{"formula": "In10Sb3PAs6", "sg": "P1", "xc": "rSCAN", "remark": "doubtful: it includes the strain energy of another functional's geometry", "ΔH_mix relative to In5P2As3 (C2) and In5Sb2As3 (C2) [meV atom⁻¹]": 6.730}